When Cr4SiS8 (F-43m) is calculated with DFT-r2SCAN, the E_f is -0.93 eV/atom.
When CuHg2InSe4 (Cm) is calculated with r2SCAN+rVV10, the E_f is -0.36 eV/atom.
When SrCa2F6 (I4/mmm) is calculated with r2SCAN+rVV10, the E_f is -4.27 eV/atom.
We ran DFT-HSE06 on Ba8W7N24Te (P1) and found that its E_f is -0.47 eV/atom.
We ran DFT-r2SCAN on Y7TaSi8O28 (P1) and found that its E_f is -3.37 eV/atom.
We ran DFT-r2SCAN on CdIn2GeAs4 (I-4) and found that its E_f is -0.25 eV/atom.
We ran DFT-r2SCAN on defect chalcopyrite ZnIn2Te4 and found that its E_f is -0.51 eV/atom.
When chalcopyrite CuGaTe2 (I-42d) is calculated with DFT-r2SCAN, the E_f is -0.35 eV/atom. In experiments on it, the formation enthalpy is -168.2 kJ/mol.
When Li11Sr (I41/amd) is calculated with DFT-r2SCAN, the E_f is 0.01 eV/atom.
When Al35MoN36 (P3m1) is calculated with DFT-r2SCAN, the E_f is -1.55 eV/atom.
We ran DFT-r2SCAN on KCd2Zn2P3 (R-3m) and found that its E_f is -0.36 eV/atom.
We ran r2SCAN+rVV10 on BaRhBi2 (Cmcm) and found that its E_f is -0.68 eV/atom.
We ran r2SCAN+rVV10 on Sc2ZrN3 (Immm) and found that its E_f is -2.22 eV/atom.
When V2RuOs (Fm-3m) is calculated with DFT-r2SCAN, the E_f is -0.33 eV/atom.
We ran DFT-HSE06 on InTaO3 (C2/m) and found that its E_f is -2.28 eV/atom.
When Hg6Tl2Te (Fmmm) is calculated with DFT-r2SCAN, the E_f is -0.09 eV/atom.